{"formula": "LiGeO2F", "sg": "P21/m", "xc": "G₀W₀@r²SCAN (with r²SCAN's spin-orbit coupling added)", "calculated least direct gap by G0W0 with spin-orbit coupling [eV]": 5.39, "calculated excess of the least direct gap over the band gap by G0W0 with spin-orbit coupling [eV]": 0.00}
{"formula": "rhombohedral lithium metaantimonate", "sg": "R3̄", "xc": "r2SCAN", "bulk modulus [GPa]": 81}